Computed values

We ran r2SCAN+rVV10 on ordered As2Se1.5S1.5 (P21/m, #11) and found that its bulk modulus is 26 GPa.
When Ca2Ni4In3 (Cmce) is calculated with Meep, on r2SCAN, the wire-grid extinction ratio at 365 nm is 21.8 dB and the wire-grid transmittance at 365 nm is 64 %.
We ran DFT-r2SCAN on the (1 1 2) facet of ordered Sn0.5Si0.5O2 (I-4, #82) and found that its surface energy is 0.9 J/m2.
We ran DFT-r2SCAN on CuCrTe2 (R3m) and found that its bulk modulus is 65 GPa.
We ran DFT-HSE06 on Y2CSe (R-3m, #166) and found that its calculated least direct gap is 0.77 eV and its calculated band gap with spin-orbit coupling is 0.22 eV.
We ran DFT-r2SCAN on tantalum vanadium carbide (TaV2C) (P-3m1, #164) and found that its density is 9.56 g/cm³, its energy above competing phases is 190 meV/atom, its cohesive energy is 6.53 eV/atom and its states at Fermi level is 0.82 per eV per atom.
When magnesium indium nitride (MgIn2N2) (R-3m, #166) is calculated with DFT-HSE06, the birefringence at 248 nm on HSE06's bands is 0.494 and the refractive index at 248 nm on HSE06's bands is 2.66.
When rock-salt YSb (Fm-3m) is calculated with r2SCAN+rVV10, the bulk modulus is 66 GPa. In the lab, YSb (Fm-3m) shows a bulk modulus of 66 GPa (NaCl type).
We ran r2SCAN+rVV10 on palladium telluride (Pd5Te) (C2/m, #12) and found that its density is 11.60 g/cm³, its energy above competing phases is 20 meV/atom, its cohesive energy is 4.32 eV/atom and its states at Fermi level is 0.69 per eV per atom.
When bismuth tungsten oxide (Bi14WO24) (P1, #1) is calculated with r2SCANh, the electronic permittivity is 4.81, the lowest optical vibration at Γ is 24 cm⁻¹ and the highest vibration at Γ, with the longitudinal shift is 953 cm⁻¹.
We ran DFT-r2SCAN on K2Cd3GeAs4 (Ibam) and found that its calculated least direct gap is 0.66 eV and its calculated band gap with spin-orbit coupling is 0.54 eV.
When FeCo3Al2 intermetallic (P-3m1, #164) is calculated with DFT-r2SCAN, the shear modulus is 117 GPa and the Young's modulus is 293 GPa.
We ran DFT-r2SCAN on the (1 0 0) facet of scandium zirconium nitride (ScZr3N4) (Pm-3m, #221) and found that its surface energy is 1.5 J/m2.
When the (0001) surface of Sc3Mo4 (R-3m) is calculated with DFT-r2SCAN, the surface energy is 1.8 J/m2.
When Mn17Fe12 intermetallic (I-43m, #217) is calculated with a learned potential, harmonic, on a structure that the potential relaxed and DFT didn't, the lowest optical phonon at Γ (negative if imaginary) by a learned potential is 112 cm⁻¹, the highest phonon at Γ without the LO shift by a learned potential is 323 cm⁻¹, the lowest phonon among the waves that double the cell (negative if imaginary) by a learned potential is 72 cm⁻¹, the most imaginary phonon (negative, or 0 if there is none) by a learned potential is 0 cm⁻¹, the top of the phonon spectrum by a learned potential is 323 cm⁻¹ and the mean phonon frequency by a learned potential is 201 cm⁻¹.
We ran phonons at Γ and the response to a field (r2SCAN) on Zn3TeS2 (Cc, #9) and found that its static permittivity, as AMSET was given it is 9.6 and its polar phonon's effective energy is 36 meV.